Computed values

CoNiCuSn (P21/m), (010) surface, 6.4 Å film; GGA-PBE; theoretical band gap E_g: 0.00 eV